First-principles data

* oxygen vacancy in amorphous In–Ga–Zn–O (In:Ga:Zn = 2:1:1), per-site values, averaged: r²SCAN (remark: a learned potential made the glass; probably too shallow; leaves out levels buried in the valence band, so may be too shallow; some of its traps are shallow in r2SCAN, and may ionise in a larger cell) occupied defect-state KS energy minus CBM energy, charge 0 -0.68 eV
* Ni(CH3N(CH3)CH2C(CH3)O) adsorbed on Ni-terminated δ-Ni2Si(100) (axes b < a < c): rev-vdW-DF2 (remark: this method missed its lab check) formation energy relative to Ni(s), CH4(g), H2O(g), NH3(g) and H2(g) 3.39 eV
* titanium nitride (space group Fm-3m, No. 225), under (001)[100] shear, all other stress components relaxed: r²SCAN lowest phonon frequency on a small supercell's q-grid at shear strain γ = 24.5% (zone-center acoustic modes omitted, negative for an unstable mode) 2.52 THz
* amorphous In-Zn oxide (In:Zn = 1:2), O atom (bonded to 1 In and 3 Zn; 3.01 Å from the defect) at interstitial H (charge -1; as H on metal; nearest metals Zn at 1.5 Å, In at 2.2 Å, Zn at 2.5 Å, In at 2.6 Å and Zn at 2.8 Å): r²SCAN (remark: such values missed their lab check; a learned potential made the glass; usually not the lowest form at this charge; includes a lasting rearrangement of the glass) nuclear quadrupole coupling constant C_Q of ¹⁷O 4.33 MHz, η (EFG) 0.13
* reaction MoF* + H* → Mo* + HF* on Si-terminated hexagonal MoSi2(10-11): optB88-vdW//rev-vdW-DF2 (remark: the same calculation in rev-vdW-DF2 missed its lab check; the saddle is only one stage's, and another may be higher; DFT didn't follow the whole path) activation energy relative to the separately adsorbed reactants 2.11 eV
* amorphous In-Zn mixed oxide with a molar In-to-Zn ratio of 1:1, O atom (bonded to 4 In; 3.55 Å from the defect) at interstitial H (charge +1; as a hydroxyl; nearest metals In at 2.5 Å, In at 2.6 Å, In at 2.9 Å, In at 3.2 Å and Zn at 3.2 Å): r²SCAN (remark: not checked against measurements; a learned potential made the glass; includes a lasting rearrangement of the glass; without the cell's charged background, about 0.2 eV higher per unit of positive charge; with the core hole its sign may differ) initial-state ΔBE(O 1s) vs. the O mean in the defect-free film -0.10 eV, initial-state O 1s core-level binding energy shift relative to the same atom in the defect-free structure -0.09 eV
* isolated He atom on a freestanding graphene monolayer with a single C vacancy defect: transition-state theory on r²SCAN+rVV10 (remark: not checked against measurements; assumes that the spin changes freely; rough, by a factor of ten or more; no tunnelling) log10 of the crossing frequency in s⁻¹ through a single pore from the gas at 1 bar, 25 °C -55.3, log10 of the pre-exponential factor in s⁻¹ for permeation per pore from the gas at 1 bar and 25 °C 4.9, log10 of the crossing frequency in s⁻¹ through a single pore from the gas at 1 bar, 400 °C -20.8, log10 of the pre-exponential factor in s⁻¹ for permeation per pore from the gas at 1 bar and 400 °C 5.8
* isolated system of one neutral boron atom and one neutral cobalt atom, lowest-lying state found, taken as positive with the positive pole at Co: scalar-relativistic r²SCAN dipole moment at a separation of 0.1 Å -0.44 D, dipole moment at a separation of 0.125 Å -0.41 D, dipole moment at a separation of 0.15 Å -0.31 D, dipole moment at a separation of 0.2 Å -0.21 D, dipole moment at a separation of 0.25 Å -3.25 D, dipole moment at a separation of 0.3 Å -3.70 D
* gas-phase DEA pathway of Co(SiH3)(CO)4 with Co(CO)4⁻ as the ionic fragment and SiH3 as the neutral fragment: PBE0-D3(BJ)//ωB97X-D3(BJ) (remark: not checked against measurements; the double hybrid and the other functionals disagree) 0 K thermochemical threshold energy -0.24 eV
* amorphous SiO2 surface at a coverage of 4.1 OH per nm², C atom (in C7H20NSi, which has no bond to the surface; bonded to 3 H and C; one of 2 alike) of reacted SiMe3(NEt2) (turned into C7H20NSi (with H from the slab, with no bond to the surface)), coverage 0.69 × 10¹⁴ cm⁻²: r²SCAN ΔSCF on r²SCAN+rVV10 geometries (remark: not checked against measurements; one small patch, and a learned potential made the glass; the surface is metastable, as it has a lower form; other products may be lower) core-level C 1s binding-energy shift (relative to C bonded to 3 H and C in gaseous SiMe3(NEt2)) 0.84 eV, initial-state part of the C 1s shift (relative to C bonded to 3 H and C in gaseous SiMe3(NEt2)) 1.34 eV, final-state (screening) part of the C 1s shift (relative to C bonded to 3 H and C in gaseous SiMe3(NEt2)) -0.50 eV
* dissociative attachment process e + IrHF → F⁻ + IrH in the gas phase: ωB97M-V//ωB97X-D3(BJ) (remark: not checked against measurements; a ground state's spin is unsure) 0 K thermochemical threshold energy 0.66 eV
* wurtzite AlN with Ca on 6.25% of the cation sites and compensating vacancies on 2.08% of the N sites, stress-free, one quasi-random Al45Ca3N47 cell: HSE (remark: the same calculation in r2SCAN+rVV10 missed its lab check) kt^2 16.0 %